MgTiAu4 in Cmmm
functional: DFT-r2SCAN
DOS within ~0.2 eV of EF: 0.350 states/eV per atom

TiMoCu4Ag2 in P-4m2
functional: DFT-HSE06
theoretical band-gap energy: 0.00 eV

CuAuBi2Te6 in Cm, uniaxially strained by +0.8% along [001]
functional: DFT-HSE06
theoretical minimum direct band gap: 0.669 eV
elastic strain energy: 0.340 meV/atom
uniaxial tensile stress (negative in compression): 0.402 GPa

In4Al3Sb7 in R3m, R3m ordered phase, 43% dissimilar pairs
functional: DFT (LDA)
remark: doubtful: it includes the strain energy of another functional's geometry
energy relative to the R3m ordering with 29% unlike pairs: -1.018 meV/atom